First-principles data

The reaction [C4H10O2Si]H* + Hf(NMe2)4 → [C4H10O2Si]Hf(NMe2)3* + HNMe2 (Hf(NMe2)4 = tetrakis(dimethylamido)hafnium) at a full inhibitor layer of butyltrihydroxysilane (bound by Si(nBu)(OH)3 + H* → SiC4H11O2* + H2O; 2.8 per nm²) on amorphous SiO<sub>2</sub> with 4.1×10¹⁴ OH/cm² (1.45 nm² cell) was studied in ωB97M-V//r2SCAN+rVV10 (remark: not checked against measurements; one patch of a glass that a learned potential made; the slab has a lower form), where its reaction energy (from the separated reactants to the adsorbed products) equals -2.29 eV and its reaction energy (from the separated reactants to the separated products) equals -1.49 eV.
CHCHCC* → C<sub>2</sub>H<sub>2</sub>* + C2* on Si-terminated CoSi<sub>2</sub>(111) was studied in r2SCAN+rVV10//rev-vdW-DF2 (remark: not checked against measurements), where its reaction energy (each species adsorbed separately) equals 0.02 eV.
The reaction Cu* + PMe3(g) → Cu(PMe3)* at a top Cu atom (originally bonded to 4 Cl) on CuCl<sub>2</sub>(001) (1.67 nm² cell) was studied in HSE06-D3(BJ)//r2SCAN+rVV10 (remark: not checked against measurements; a lower magnetic state may exist; a state may be metastable; its electronic state is in doubt), where its reaction energy of the ligand's uptake equals -0.83 eV.
Within ωB97M-V//ωB97X-D3(BJ), gaseous NbCl5(OH2) (name: aquapentachloroniobium) is found to have a Cl 3p share of the orbital emptied by vertical ionization of 100 % and a root-mean-square radius of the orbital emptied by vertical ionization of 2.3 Å.
Within HISS, the Ge<sub>Si</sub>-V<sub>Si</sub> associate in Si (silicon) (net spin 1 μB at charge -1 and 0 μB at charge -2, in a metastable form at charge -1) (remark: such values missed their lab check) is found to have a relaxation energy (charge -1, from the geometry of charge -2) of 0.45 eV and a relaxation energy (charge -2, from the geometry of charge -1) of 0.29 eV.
the gas-phase dissociation NiCl2(OMe2)⁻ (in loosely held pieces) → NiCl(OMe2)⁻ (as loosely held pieces) + Cl was studied in ωB97M-V//ωB97X-D3(BJ) (remark: not checked against measurements; a ground state's spin is unsure), where its dissociation energy at 0 K equals 5.35 eV.
Within r2SCAN ΔSCF, an O atom (neighbours Zn at 1.96 Å (which has 4 O), In at 2.17 Å (6 O), In at 2.20 Å (6 O), In at 2.22 Å (6 O)) in a-InGaZnO (In:Ga:Zn = 2:1:3) (defect-free, quenched sample 1) (remark: not checked against measurements; a learned potential made the glass) is found to have a core-level O 1s binding-energy shift (relative to its element's mean in the defect-free film) of 0.18 eV.
Within RPBE//rev-vdW-DF2, atomic Si adsorbed on Si-terminated Mo5Si3(110) (remark: the same calculation in rev-vdW-DF2 missed its lab check) is found to have a formation energy (against SiH4(g) and H2(g)) of 0.18 eV.
Within B2GP-PLYP-D3(BJ)//ωB97X-D3(BJ), the gas-phase dissociative ionization e⁻ + BFI → BI + F⁺ + 2 e⁻ (remark: not checked against measurements) is found to have a thermochemical threshold energy at 0 K of 23.10 eV.
Within r2SCAN+rVV10, a free-standing (001) film of 5 cation layers cut from anatase (I41/amd) TiO2 (bare) (remark: the same calculation in HSE06 missed its lab check; the k-mesh can miss a band edge) is found to have an ionisation energy (from the bulk band edge, mean of both faces) of 7.22 eV.
Within PBE0-D3(BJ)//ωB97X-D3(BJ), the gas-phase dissociative ionization e⁻ + Ti(CH2SiMe3)Cl3 → Ti(CH2SiMe3)Cl2⁺ (rearranged) + Cl + 2 e⁻ (remark: not checked against measurements) is found to have a thermochemical threshold energy at 0 K of 10.86 eV.
An O atom (bonded to 4 In; to 3 In without the defect; 3.28 Å from the defect) at an O vacancy (charge 0; the missing O was bonded to 3 In; nearest metals In at 1.6 Å, In at 2.0 Å, In at 2.2 Å, Ga at 3.0 Å and Zn at 3.2 Å) in amorphous In-Ga-Zn oxide (In:Ga:Zn = 4:2:3) was studied in DFT-r2SCAN (remark: such values missed their lab check; a learned potential made the glass), where its quadrupole coupling C_Q of ¹⁷O equals 2.32 MHz and its field-gradient asymmetry η equals 0.34.
CN(ads) on Rh(111) (1.01 nm² cell) was studied in rev-vdW-DF2, where its mean formation energy per adsorbate (9.9 per nm², against CH4(g), NH3(g) and H2(g)) equals 2.85 eV, its mean formation energy per adsorbate (10.9 per nm², against CH4(g), NH3(g) and H2(g)) equals 2.99 eV, its mean formation energy per adsorbate (12.9 per nm², against CH4(g), NH3(g) and H2(g)) equals 3.24 eV and its mean formation energy per adsorbate (15.9 per nm², against CH4(g), NH3(g) and H2(g)) equals 3.67 eV.
a Ge dangling bond (backed by three Ge) with added H near the interface of SiO2 on Ge(001) (0.7 Å into the Ge from interface 1) was studied in DFT-r2SCAN (remark: one site in one model; a lower structure may be missing; not checked against measurements), where its binding energy (positive if bound) relative to interstitial H 7.0 Å into the Ge (Fermi level at the VBM of Ge) equals 1.89 eV, its binding energy (positive if bound) relative to interstitial H 7.0 Å into the Ge (Fermi level at mid-gap of Ge) equals 1.89 eV and its binding energy (positive if bound) relative to interstitial H 7.0 Å into the Ge (Fermi level at the CBM of Ge) equals 1.74 eV.
The reaction Ru(chd)(CO)3 → Ru(chd)(CO)2* + CO* (Ru(chd)(CO)3 = tricarbonyl(1,3-cyclohexadiene)ruthenium) on bare Ru(0001) slab (1.01 nm² cell) was studied in optB88-vdW//r2SCAN+rVV10 (remark: r2SCAN+rVV10 missed its lab check on barriers), where its activation barrier (from the adsorbed state) equals 0.06 eV and its transition-state energy (relative to the separated reactants) equals -3.23 eV.
CH<sub>2</sub>CCH<sub>2</sub> dissociation into CH<sub>2</sub>C and CH<sub>2</sub> on the Si-terminated (011) surface of IrSi (lattice axes b < a < c) was studied in optB88-vdW//rev-vdW-DF2 (remark: the same calculation in rev-vdW-DF2 missed its lab check), where its activation barrier from the adsorbed reactant equals 0.97 eV and its energy of the transition state relative to the gas-phase reactant equals -0.73 eV.
Hf<sub>0.5</sub>Zr<sub>0.5</sub>O<sub>2</sub> (Pbcn, SG 60) with bismuth at 12.5% of cation sites, charge neutrality being kept by oxygen vacancies at 3.12% of oxygen sites (stress-free, one quasi-random Hf14Zr14Bi4O62 cell) was studied in r2SCAN+rVV10 (remark: not checked against measurements), where its shortest edge of the pseudocubic cell equals 5.020 Å, its middle edge of the pseudocubic cell equals 5.221 Å and its longest edge of the pseudocubic cell equals 5.654 Å.
Within r2SCAN-D4//ωB97X-D3(BJ), the gas-phase ion-pair formation e⁻ + YCl2(OMe) → YCl(OMe)⁺ + Cl⁻ + e⁻ (remark: not checked against measurements) is found to have a thermochemical threshold energy at 0 K of 7.65 eV.
An O atom (neighbours Ga at 1.93 Å (which has 4 O), In at 2.08 Å (5 O), In at 2.22 Å (6 O), In at 2.32 Å (6 O); 2.05 Å from the defect) at an O vacancy (charge +2; the missing O was bonded to 4 In; nearest metals In at 2.1 Å, In at 2.2 Å, In at 2.5 Å, In at 2.7 Å and Ga at 3.7 Å) in amorphous In-Ga-O with In:Ga = 1:1 was studied in LAK on r2SCAN geometries (remark: such values missed their lab check; a learned potential made the glass; the sign means little, as η is near 1), where its quadrupole coupling C_Q of ¹⁷O equals 2.86 MHz and its field-gradient asymmetry η equals 0.98.
A C atom (in C6H6N; bonded to H and 2 C; one of 4 alike) of the adsorbed product of the step aniline → NHPh* + H* (aniline dissociates at a bond to H) on Cu(111) (clean surface) (coverage 1.14 per nm²) was studied in PBEsol ΔSCF on r2SCAN+rVV10 geometries (remark: not checked against measurements; the product may have lower forms), where its core-level C 1s binding-energy shift (relative to C bonded to H and 2 C in gaseous aniline, 1.39 and 1.40 Å from its heavy neighbours, after adding the adsorbate-free surface's work function) equals -0.84 eV.
An O atom (bonded to 2 Ga and 1 Zn; 3.20 Å from the defect) at an O vacancy holding two H (charge +2; as one H on metal and a hydroxyl; the missing O was bonded to 3 Ga; nearest metals Ga at 1.8 Å, Ga at 2.4 Å, Ga at 2.8 Å, Ga at 2.9 Å and Ga at 3.1 Å) in amorphous In-Ga-Zn oxide (In:Ga:Zn = 1:4:1) was studied in HSE06 on r2SCAN geometries (remark: such values missed their lab check; a learned potential made the glass), where its quadrupole coupling C_Q of ¹⁷O equals 5.12 MHz.
Within r2SCAN+rVV10, the reaction N-H* + Mo(NtBu)2(NMe2)2 → N-Mo(NtBu)2(NMe2)* + HNMe2 (Mo(NtBu)2(NMe2)2 = bis(tert-butylimido)bis(dimethylamido)molybdenum) on AlN(0001) with 0.75 ML NH<sub>2</sub> + 0.25 ML NH<sub>3</sub> on the surface Al atoms (1.00 nm² cell) (remark: not checked against measurements; the polar slab has an unscreened field) is found to have a reaction energy (from the separated reactants to the separated products) of -0.57 eV.
Within ωB97M-V//ωB97X-D3(BJ), gaseous RuO2(NH2O)(OH) is found to have an energy of the triplet relative to the singlet of 40.3 kJ/mol.
An H atom (neighbours Zn at 1.64 Å (which has 3 O), Zn at 1.68 Å (3 O); nearest O at 2.85 and 2.92 Å) at an O vacancy holding two H (charge +1; as two H on metals; the missing O was bonded to 4 Zn; nearest metals Zn at 1.8 Å, Zn at 2.1 Å, Zn at 2.5 Å, Zn at 2.8 Å and Ga at 3.4 Å) in amorphous In-Ga-Zn oxide (In:Ga:Zn = 1:3:6) was studied in LAK on r2SCAN geometries (remark: a learned potential made the glass; the structure isn't a minimum in HSE06; this form is never the stable one in HSE06), where its net s spin on the atom (in its PAW sphere) equals 0.001 electrons.
An O atom (neighbours Zn at 1.94 Å (which has 4 O), In at 2.03 Å (4 O), In at 2.03 Å (6 O)) in a-InGaZnO (In:Ga:Zn = 10:1:1) (defect-free, quenched sample 4, rearranged to a lower form, 1 eV broadening, energy scale calibrated to ZnO's measured peak) was studied in r2SCAN with a full core hole (remark: such values missed their lab check; a learned potential made the glass), where its onset of the O K-edge absorption (where the cross-section reaches 0.25 Mb) equals 531.25 eV, its centroid of the O K-edge absorption (over 528 to 548 eV) equals 538.34 eV, its peak energy of the O K-edge absorption (1st of 2 peaks) equals 532.7 eV and its peak energy of the O K-edge absorption (2nd of 2 peaks) equals 536.0 eV.
LuAgSn (P6<sub>3</sub>mc) (r2SCAN structure) was studied in DFT-r2SCAN, where its product ρλ of resistivity and mean free path (constant mean free path, along a) equals 50.1 ×10⁻¹⁶ Ω m², its product ρλ of resistivity and mean free path (constant mean free path, along c) equals 112 ×10⁻¹⁶ Ω m² and its product ρλ of resistivity and mean free path (constant mean free path, from the conductivity's mean over directions) equals 61.4 ×10⁻¹⁶ Ω m².
An ordered monolayer of the amine C10H6F17N (R-NH2 → RNH2*, R = 1H,1H,2H,2H-perfluorodecyl) on pristine (001) facet of monoclinic-phase HfO<sub>2</sub> (3.79 molecules per nm², 1 per cell) was studied in r2SCAN+rVV10 on rev-vdW-DF2 geometries (remark: not checked against measurements), where its reaction energy per molecule (from the uncoated surface and the gas, negative if favourable) equals -2.50 eV.
The reaction Ti(NMe2)4 → C8H23N4Ti* + H* (by C-H scission; Ti(NMe2)4 = tetrakis(dimethylamido)titanium) on bare Mo(110) slab (1.12 nm² cell) was studied in RPBE//r2SCAN+rVV10 (remark: r2SCAN+rVV10 missed its lab check on barriers), where its activation barrier (from the adsorbed state) equals 0.45 eV and its transition-state energy (relative to the separated reactants) equals 0.49 eV.
An In atom (neighbours O at 2.08, 2.10, 2.13, 2.21, 2.35 and 2.56 Å; nearest metal Zn at 3.08 Å; 3.9 Å from the defect) at interstitial H (charge 0; as H on metal; nearest metals Zn at 1.7 Å, Zn at 1.9 Å, Zn at 2.7 Å, In at 3.0 Å and Zn at 3.1 Å) in a-InGaZnO (In:Ga:Zn = 3:1:2) was studied in DFT-r2SCAN (remark: a learned potential made the glass; the structure isn't a minimum in HSE06; this form is never the stable one in HSE06), where its net s spin on the atom (in its PAW sphere) equals 0.003 electrons, its net p spin on the atom (in its PAW sphere) equals 0.003 electrons and its net d spin on the atom (in its PAW sphere) equals 0.002 electrons.
Within DFT-r2SCAN, Sn at the Σ9 symmetric tilt grain boundary with [1-10] tilt axis and (221) habit plane in fcc Au (substituting on the most open Au site, one solute atom per 0.77 nm²) (remark: this method missed its lab check) is found to have a segregation energy from a substitutional site in bulk Au (negative if bound) of -0.35 eV.
an O vacancy near the interface of amorphous HfO2 on amorphous InGaZn4O7 (2.9 Å into the amorphous InGaZn4O7 from interface 2, at a site bonded to 1 Ga + 3 Zn, Fermi level at the VBM of amorphous InGaZn4O7, against O2 molecules) was studied in DFT-r2SCAN (remark: one site in one model; not checked against measurements), where its formation energy (charge 0) equals 3.87 eV.
The reaction Si-N + NH3 → Si-NH2 + H-N of one molecule with one Si-N bond in amorphous Si4O5N2 (at one 1.71 Å bond picked as typical, with the attacked Si bonded to 1 O and 3 N, and the leaving N to 3 Si at angles of 113° and 119° to the bond) was studied in transition-state theory on r2SCAN+rVV10 (remark: not checked against measurements; a learned potential made the glass; other bonds change too; includes the molecule's move from another atom, where it may react more easily; the attacked bond doesn't fully break; no tunnelling or back reaction), where its log10 of the prefactor in s⁻¹ (including the zero-point term, 25 °C) equals 15.2, its log10 of the rate constant in s⁻¹ (once the molecule is beside the bond, 400 °C) equals -5.2, its log10 of the prefactor in s⁻¹ (including the zero-point term, 400 °C) equals 13.9, its log10 of the rate constant in s⁻¹ (once the molecule is beside the bond, 900 °C) equals 2.6 and its log10 of the prefactor in s⁻¹ (including the zero-point term, 900 °C) equals 13.6.